DFT results

- Pb2HgSnS4 (Pmm2): PBEsol (remark: doubtful) index of refraction at 589 nm 4.324